First-principles data

solid Al(hmds)2(C7H13N)H (C7H13N has SMILES C1CN2CCC1CC2), hypothetical P-1 molecular crystal with 2 formula units in the primitive cell, packing taken from the Ga analog by r²SCAN+rVV10//rev-vdW-DF2 (remark: the same calculation in rev-vdW-DF2 missed its lab check on differences between like compounds; melting and decomposition are ignored) -> log10 vapour pressure (Pa) at 25 °C -8.3, log10 vapour pressure (Pa) at 200 °C 1.0, log10 vapour pressure (Pa) at 250 °C 2.5, log10 vapour pressure (Pa) at 300 °C 3.7, temperature for a sublimation pressure of 1 Torr 511 K
solid Fe(C7H3N2)(C5H5) (C7H3N2 has SMILES N#CC1=CC=CC1=C=[N-]), molecular crystal, space group P21/m, 2 formula units per primitive cell by PBE0-D4//rev-vdW-DF2 (remark: the same calculation in rev-vdW-DF2 missed its lab check on differences between like compounds; melting and decomposition are ignored; this method overstates metal-organics' vapor pressures, on average over tenfold) -> log10 vapour pressure (Pa) at 25 °C -2.0, log10 vapour pressure (Pa) at 100 °C 1.6, log10 vapour pressure (Pa) at 150 °C 3.2, log10 vapour pressure (Pa) at 200 °C 4.6, temperature for a sublimation pressure of 1 Torr 388 K
solid Hf(C8H16NO)4 (C8H16NO has SMILES CC(C)N=C([O-])C(C)(C)C), molecular crystal, space group Cc, 2 formula units per primitive cell, hypothetical packing copied from the Zr analogue by PBE0-D4//rev-vdW-DF2 (remark: the same calculation in rev-vdW-DF2 missed its lab check on differences between like compounds; melting and decomposition are ignored; this method overstates metal-organics' vapor pressures, on average over tenfold) -> log10 vapour pressure (Pa) at 25 °C -3.6, log10 vapour pressure (Pa) at 200 °C 4.4, log10 vapour pressure (Pa) at 250 °C 5.6, log10 vapour pressure (Pa) at 300 °C 6.7, temperature for a sublimation pressure of 1 Torr 406 K
solid Co(C7H10N2)2(C8H5F3NO)2 (C7H10N2 has SMILES CN(C)c1ccncc1, C8H5F3NO has SMILES [O-]C(=Cc1ccccn1)C(F)(F)F), molecular crystal, space group P-1, 1 formula unit per primitive cell by PBE0-D4//rev-vdW-DF2 (remark: the same calculation in rev-vdW-DF2 missed its lab check on differences between like compounds; melting and decomposition are ignored; this method overstates metal-organics' vapor pressures, on average over tenfold; a free molecule has an imaginary mode; a very soft mode may overstate the entropy and pressure) -> log10 vapour pressure (Pa) at 25 °C -13.3, log10 vapour pressure (Pa) at 275 °C 2.7, log10 vapour pressure (Pa) at 325 °C 4.2, log10 vapour pressure (Pa) at 375 °C 5.5, temperature for a sublimation pressure of 1 Torr 533 K
solid Pt(C9H12F6NO2)2 (C9H12F6NO2 has SMILES COCCN=C(C)CC([O-])(C(F)(F)F)C(F)(F)F), molecular solid, space group P-1, 1 formula unit in the primitive cell, assumed isostructural with the palladium analog by PBE0-D4//rev-vdW-DF2 (remark: the same calculation in rev-vdW-DF2 missed its lab check on differences between like compounds; melting and decomposition are ignored; this method overstates metal-organics' vapor pressures, on average over tenfold) -> log10 vapour pressure (Pa) at 25 °C -4.4, log10 vapour pressure (Pa) at 175 °C 3.3, log10 vapour pressure (Pa) at 225 °C 4.9, log10 vapour pressure (Pa) at 275 °C 6.1, temperature for a sublimation pressure of 1 Torr 415 K
solid Fe2(C4H14NSi2)4 (C4H14NSi2 has SMILES C[SiH](C)[N-][SiH](C)C), crystal of discrete molecules packed in P-1, 1 f.u. in the primitive cell by PBE0-D4//rev-vdW-DF2 (remark: the same calculation in rev-vdW-DF2 missed its lab check on differences between like compounds; melting and decomposition are ignored; this method overstates metal-organics' vapor pressures, on average over tenfold; the crystal's bond lengths may be wrong, to judge by measurements) -> log10 vapour pressure (Pa) at 25 °C -5.7, log10 vapour pressure (Pa) at 150 °C 1.9, log10 vapour pressure (Pa) at 200 °C 3.8, log10 vapour pressure (Pa) at 250 °C 5.3, temperature for a sublimation pressure of 1 Torr 429 K
solid C9H27B3N6 (SMILES CN(C)B1N(C)B(N(C)C)N(C)B(N(C)C)N1C), molecular solid, P-1, 2 f.u. per primitive cell by rev-vdW-DF2 (remark: this method missed its lab check on differences between like compounds; melting and decomposition are ignored; this functional's sublimation energies depend on the pseudopotentials) -> log10 vapour pressure (Pa) at 25 °C -2.9, log10 vapour pressure (Pa) at 75 °C 0.0, log10 vapour pressure (Pa) at 125 °C 2.2, log10 vapour pressure (Pa) at 175 °C 3.8, temperature for a sublimation pressure of 1 Torr 397 K
solid Ba2(C9H19N4)4 (C9H19N4 has SMILES CC(=CC(C)=NN(C)C)[N-]N(C)C), crystal of discrete molecules packed in P-1, 1 f.u. in the primitive cell by r²SCAN+rVV10//rev-vdW-DF2 (remark: the same calculation in rev-vdW-DF2 missed its lab check on differences between like compounds; melting and decomposition are ignored; a very soft mode may overstate the entropy and pressure) -> log10 vapour pressure (Pa) at 25 °C -13.5, log10 vapour pressure (Pa) at 175 °C -1.8, log10 vapour pressure (Pa) at 225 °C 0.5, log10 vapour pressure (Pa) at 275 °C 2.4, temperature for a sublimation pressure of 1 Torr 540 K
solid Ba(C14H23)2(thf) (C14H23 has SMILES CC(C)c1cc(C(C)C)c(C(C)C)[cH-]1), hypothetical C2/c molecular crystal with 2 formula units in the primitive cell, packing taken from the Sr analog by r²SCAN+rVV10//rev-vdW-DF2 (remark: the same calculation in rev-vdW-DF2 missed its lab check on differences between like compounds; melting and decomposition are ignored) -> log10 vapour pressure (Pa) at 25 °C -12.0, log10 vapour pressure (Pa) at 200 °C 0.1, log10 vapour pressure (Pa) at 250 °C 2.0, log10 vapour pressure (Pa) at 300 °C 3.6, temperature for a sublimation pressure of 1 Torr 526 K